DFT results

- corundum (Al2O3), Ni interstitial, defect charge q = 0, n_def = 1 × 10^20 cm^-3, orientation-averaged: HSE06 (partly with r2SCAN force constants) + T-matrix and Boltzmann transport (remark: the same calculation in r2SCAN missed its lab check) lattice thermal conductivity at 200 K 35.7 W/(m K), lattice thermal conductivity at 400 K 18.9 W/(m K), lattice thermal conductivity at 600 K 13.4 W/(m K)
- outward diffusion of S at the Al-terminated γ-TiAl(110) surface, indices of the four-atom cell, 1.5 S atoms/nm², from its most stable site 2.15 to 5 Å deep to that up to 2.15 Å deep: r2SCAN+rVV10 on rescaled rev-vdW-DF2 geometries (remark: not checked against measurements; the slab may have a lower magnetic state; metastable, as a structure with a displaced host atom lies lower) overall barrier (without zero-point energy) 1.86 eV